## chalcopyrite CdSnP$_2$, [001], [100] shear strain component = +4.5%
HSE06 results
remark: without LO-TO splitting
ω$_{max}$(Γ): 354 cm^-1

## Cs$_4$AuCuAs$_2$ (#12), +1.5% [100] uniaxial strain
PBEsol results
remark: without LO-TO splitting
ω$_{max}$(Γ): 265 cm^-1

## Pt$_4$Cu$_3$ (#146)
EAM (force field) results
remark: without LO-TO splitting
ω$_{max}$(Γ): 218 cm^-1

## LaRh2Zn3 (P6/mmm), -1% uniaxial strain along [1-100]
PET-MAD-S 1.6 (machine-learned potential) results
remark: without LO-TO splitting
ω$_{max}$(Γ): 236 cm^-1

## PdPtSn$_2$S$_8$ (#2), +2.4% isotropic strain within the (100) plane
rVV10 results
remark: without LO-TO splitting
ω$_{max}$(Γ): 309 cm^-1

## La2Rh2Ag (P2/m), -1.2% biaxial strain in the (001) plane
PET-MAD-S 1.6 (machine-learned potential) results
remark: without LO-TO splitting
ω$_{max}$(Γ): 160 cm^-1

## CdZn4S5 (R3m)
HISS results
remark: without LO-TO splitting
ω$_{max}$(Γ): 357 cm^-1

## NiAu$_4$Ag (#123), [100], [001] shear strain component = +3%
PBEsol results
remark: without LO-TO splitting
ω$_{max}$(Γ): 222 cm^-1

## InB$_3$P$_2$As$_2$ (#8)
PBEsol results
remark: without LO-TO splitting
ω$_{max}$(Γ): 739 cm^-1

## Zr$_2$Se (#164)
HSE06 results
remark: without LO-TO splitting
ω$_{max}$(Γ): 233 cm^-1

## Mg$_2$NiPd (#225)
r2SCAN results
remark: without LO-TO splitting
ω$_{max}$(Γ): 311 cm^-1

## NS2O (P-1)
HSE06+D3(BJ) results
remark: without LO-TO splitting
ω$_{max}$(Γ): 1252 cm^-1

## TiW$_2$Ru (#71)
PBEsol results
remark: without LO-TO splitting
ω$_{max}$(Γ): 287 cm^-1

## TiRe$_3$S$_5$Te$_3$ (#156)
rVV10 results
remark: without LO-TO splitting
ω$_{max}$(Γ): 386 cm^-1

## Mn5Si (Cmmm), at 2 GPa
PET-OMat-S (machine-learned potential) results
remark: without LO-TO splitting
ω$_{max}$(Γ): 375 cm^-1

## Hf3MoCN3 (Pm-3m)
HSE06 results
remark: without LO-TO splitting
ω$_{max}$(Γ): 612 cm^-1